Simulation summary

clean Si(001)-2×1, with its top three layers of Ge, reaction Si2H6(g) → SiH3* + SiH3* (dissociative adsorption; the two halves go to the two atoms of one dimer) at whichever two nearby dimer atoms give the lowest path (bare Ge and bare Ge), 2.36 nm² cell by RPBE//r2SCAN+rVV10 (remark: r2SCAN+rVV10 missed its lab check on barriers) => activation barrier relative to the adsorbed state 1.01 eV, apparent barrier referenced to separated reactants 1.24 eV, reverse reaction barrier 2.20 eV, overall barrier height, largest energy difference between any state and a later, higher one 1.24 eV
Al(111)-supported Au2 cluster, minimum-energy configuration found, non-reacted with the surface by DFT-PBEsol (remark: the same calculation in r2SCAN+rVV10 missed its lab check) => energy gain per atom on clustering of isolated adatoms (positive if clustering is favourable) 0.10 eV, detachment energy of one atom to an isolated adatom 0.20 eV, E/atom above the bulk metal -0.14 eV, binding energy per atom relative to free atoms (positive = bound) 3.87 eV